Computed values

Within r2SCAN+rVV10, Ag2CdGeTe3Se in Cm is found to have a modulus of rigidity of 13 GPa and a Young's modulus of elasticity of 36 GPa. Within r2SCAN, against HSE06's band edges, Sc on Si's site in MgHgSi2As4 in I-4 is found to have a donor transition level below the conduction band minimum of 1.37 eV, an acceptor CTL w.r.t. VBM of 0.11 eV and a deepest defect level measured from the nearest band edge of 0.11 eV.